SevenNet-0 (machine-learned potential) gives HgTiN2 (space group P3m1) a cell volume per atom of 14.9 Å3/atom.
r²SCAN gives Ta3Nb3C2N4 (space group Cm) an E_f of -1.07 eV/atom.
PBE0@PBE gives the (11-20) facet of GaAlN2 (space group P3m1) (9.5 Å film) an electron affinity χ of 2.88 eV.
TPSS predicts that Re_W in tungsten hemiboride (W2B) (space group I4/mcm) (under -2% of biaxial strain in the (001) plane, 25% Re) has a D(E) averaged from about 0.4 eV below to about 0.4 eV above EF of 0.555 states/eV per atom.